crystal & symmetry & system & method & remark & hole mass (harmonic mean over directions) [m_e] \\
\hline
BaSnN2C2S2Cl2 & Pm & +1.6% biaxial strain in the (001) plane, other dimensions held & PBE & doubtful & 1.107 \\